At the r2SCAN+rVV10 level, InTaS$_{3}$I (Pc) shows a formation energy of -0.90 eV per atom.
According to r2SCAN+rVV10, EuHI (P4/nmm) has a magnetic moment of 2.33 μB per atom.
At the HSE06 level, Sr$_{2}$MgO$_{2}$Cl$_{2}$ (I4/mmm) shows a calculated band gap of 5.41 eV.
According to r2SCAN+U, Co$_{7}$O$_{8}$ (Fm$\bar{3}$m) has a formation energy of -1.19 eV per atom.